Task: estimate the PW6B95-D3(BJ)//ωB97X-D3(BJ) result for the gas-phase reaction TaI5 + PH3 → Ta(PH2)I4 + HI (remark: the same calculation in ωB97M-V missed its lab check on activation energies; the saddle lies below the separated products).
Answer: ΔH‡(298 K) relative to separated reactants on the singlet surface 56.7 kJ/mol

Task: estimate the HSE06 on r2SCAN geometries result for AlSb (F-43m) with Si on 3.12% of the Sb sites (5.4×10²⁰ cm⁻³) (periodic array of neutral dopants, at the undoped r2SCAN+rVV10 lattice, no spin-orbit coupling) (remark: not checked against measurements).
Answer: shift of the valence band maximum on doping, referenced to the host atomic cores 0.083 eV, retained spectral weight at the valence band maximum (VBM) 99 %, proportion of the VBM wavefunction residing on Si 2.0 %, CBM energy of the doped crystal relative to the pristine CBM, after alignment at the host cores 0.040 eV, band-unfolding weight of the CBM state 100 % and CBM weight on Si 0.6 %

Q: What does r2SCAN ΔSCF on r2SCAN+rVV10 geometries give for a C atom (in C2H6ClSi; bonded to 3 H and Si; one of 2 alike) of reacted SiMe2Cl2 (split into C2H6ClSi (on Hf and O) and Cl (on Hf)) on HfO2(-111) (monoclinic, clean surface) (coverage 0.76 per nm²) (remark: its lab check passed, but had no case like this; other products may be lower)?
A: The C 1s core ionization energy (relative to the vacuum level of the surface with no adsorbate, calibrated using one experimental peak) is 289.77 eV.

Q: What does ωB97M-V//ωB97X-D3(BJ) give for the gas-phase reaction Ti(CH3)Cl3 + HI → TiCl3I + CH4 (remark: this method missed its lab check on activation energies)?
A: The ΔH‡(298 K) relative to separated reactants on the singlet surface is 70.6 kJ/mol.

Q: What does DD-RSH-CAM give for a lead atom occupying a zinc lattice site (PbZn) in orthorhombic ordered Mg0.5Zn0.5O in Pmc21 (an ordered alloy)?
A: The shortest Pb–O bond length, q = +2 is 2.02 angstrom, the off-center displacement of Pb (charge state +2) is 0.07 angstrom, the shortest Pb–O bond length, q = +1 is 2.15 angstrom, the off-center displacement of Pb (charge state +1) is 0.02 angstrom, the shortest Pb–O bond length, q = 0 is 2.28 angstrom and the off-center displacement of Pb (charge state 0) is 0.05 angstrom.

Q: What does rev-vdW-DF2 give for the band of the twist of NH2 bonded to two Mo (mixed with the wag of NH2 bonded to two Mo; the higher in wavenumber of 2 such; one mode per cell) at the reacting site after the step N2H4 → NH2* + NH2* (N2H4 dissociates at its N-N bond) on adsorbate-free Mo(110) (1.1 nm² cell) (remark: such values missed their lab check in r2SCAN+rVV10; the product may have lower forms)?
A: The harmonic vibrational frequency is 663 cm⁻¹.

Q: What does HSE06 ΔSCF on r2SCAN+rVV10 geometries give for a C atom (in C2H10N3Si; bonded to 3 H and N; one of 2 alike) of the adsorbed product of the step N-SiH(NMe2)2* + N2H4 → N-SiH(NMe2)(NHNH2)* + HNMe2 (earlier: SiH(NMe2)3 binds at N-H and loses NMe2 as HNMe2) on β-Si3N4(0001) slab terminated by 6.0 NH2 and 6.0 NH per square nanometer of surface (coverage 0.67 per nm²) (remark: not checked against measurements; the product may have lower forms)?
A: The EB(C 1s) − EB(C 1s, C bonded to 3 H and N in gas-phase SiH(NMe2)3) is -1.17 eV.

Task: estimate the HSE06 result for Al on Si's site next to Ga on Si's site in α-quartz SiO2 in P3221 (charge -1, spin 1/2, about C1 symmetry, nucleus: Si with 4 O at 1.58 to 1.62 Å, 3.91 Å from the atom with the most spin) (remark: the isotropic part lacks core polarization).
Answer: ²⁹Si A-tensor principal component of least magnitude 0.52 MHz, ²⁹Si A-tensor principal component of second-largest magnitude 1.34 MHz and largest-magnitude principal value of the ²⁹Si hyperfine tensor 1.62 MHz

Task: estimate the r2SCAN ΔSCF on HSE06 geometries result for a Si atom (bonded to 4 C at 1.85 to 1.96 Å; 3.0 Å from the defect's centre; 5.3 Å into the 4H-SiC from the other interface) at interstitial H (charge +1; 7.3 Å into the 4H-SiC from the interface) in a stack of N-incorporated SiO2 on 4H-SiC(11-20) (remark: atoms' shifts narrowly missed their lab check; one small model of the interface; the frozen core made Si's shifts 12% too large in test molecules).
Answer: Si 2p XPS chemical shift from the mean binding energy in the defect-free 4H-SiC interior 0.95 eV

Task: estimate the RPBE//rev-vdW-DF2 result for the surface reaction SiH2Br2_ads → SiHBr2_ads + H_ads on single-crystal W(110) (remark: it probably has a faster way to split; the saddle is mainly another motion than the bond's breaking; further bonds break past the saddle).
Answer: intrinsic activation energy of the surface step, from the adsorbed reactant 0.27 eV and apparent activation barrier, referenced to the gas-phase reactant -1.56 eV

Task: estimate the r2SCAN result for the interstitial-substitutional C-F pair, with F replacing Ru and displaced from the ideal lattice site, in hexagonal Ru (ruthenium metal) in P63/mmc (96-site supercell, 2.36 Å apart, sharing no host neighbours, C beside 5 Ru, F beside 3 Ru).
Answer: off-center displacement of F 0.80 angstrom

Task: estimate the LAK on r2SCAN geometries result for a Ga atom (neighbours O at 1.83, 1.85, 1.90, 1.99 and 2.08 Å; nearest metal Ga at 2.69 Å; 4.86 Å from the defect) at an O vacancy holding one H (charge 0; as H on metal; the missing O was bonded to 3 Ga; nearest metals Ga at 1.9 Å, Ga at 2.1 Å, Ga at 2.1 Å, Ga at 3.1 Å and Ga at 3.6 Å) in Ga2O3 in the amorphous phase (remark: not checked against measurements; a learned potential made the glass; the isotropic part lacks core polarization; this form is never the stable one in HSE06).
Answer: ⁶⁹Ga isotropic hyperfine coupling constant 130 MHz, smallest-magnitude principal component of the ⁶⁹Ga HFC tensor 126 MHz, intermediate-magnitude principal value of the ⁶⁹Ga hyperfine tensor 126 MHz and principal ⁶⁹Ga HFCC (largest in magnitude) 137 MHz

Task: estimate the r2SCAN result for Co substituting for Al at the coincidence interface of RuAl(110) with O-terminated α-quartz SiO2(0001) (one solute atom per 1.26 nm², matched at 10:6 surface cells, rotated by 0°, SiO2 strained by 1.1% and -1%) (remark: not checked against measurements; an idealized interface, with no sites tried inside the SiO2; the partner has distorted; the host has moments that may be an artifact; the interface was relaxed in a higher electronic state; may depend strongly on the coverage; the conductor would break within itself first; the fracture surfaces are metastable; the bare oxygen-rich face may have a lower form).
Answer: free surface segregation energy, bulk RuAl substitutional site → RuAl fracture surface (negative when surface-bound) -0.43 eV

Task: estimate the PBEsol on rescaled r2SCAN geometries result for an additional O atom in a-Ni55W45 (mean over cells, most stable site half filled in equilibrium with ideal triplet O2 gas) (remark: not checked against measurements; the glass itself settled at a site, which makes this unsure; a cell of the glass isn't fully settled; a most stable site has a host atom moved to another place, and a lower one may have been missed; a learned potential made the glass).
Answer: decimal logarithm of the gas-phase pressure in bar at 25 °C -72.8, decimal logarithm of the gas-phase pressure in bar at 100 °C -56.3 and decimal logarithm of the gas-phase pressure in bar at 400 °C -27.1

Q: What does ωB97M-V/C-PCM//B3LYP-D4 with no outer waters give for the aqueous-phase ligand exchange between [Mo(OH)4(H2O)2] and H3PO4 yielding [MoO(HPO4)(H2O)4] + H2O (ligand, in any protonation state: phosphate) (remark: not checked against measurements, and ωB97M-V/SMD's mean absolute error on binding constants is 9.3 log units)?
A: The log K value for the reaction at 25 °C is 7.3.

Task: estimate the rev-vdW-DF2 result for a stack of α-In2Se3 (fourfold side down), α-In2Se3 (fourfold side up) and α-In2Se3 (fourfold side down) (bottom to top) in AbBcA CbAaC BcCaB stacking (sites lettered from the bottom, anions in capitals) (remark: not checked against measurements; sensitive to the choice of valence shells).
Answer: interlayer binding energy per van der Waals gap 16.49 meV Å⁻²